First-principles data

| Formula | Symmetry | System | Method | Remark | Work function Φ averaged over both faces [eV] |
|---|---|---|---|---|---|
| cobalt aluminide | Pm-3m | freestanding (110) thin film (t = 0.8 nm), thickness: 4 atomic layers, adsorbate: H (ordered, top side only), coverage: 8.9 atoms/nm² | r²SCAN on rescaled PBEsol geometries | this method missed its lab check on elements' work functions | 4.78 |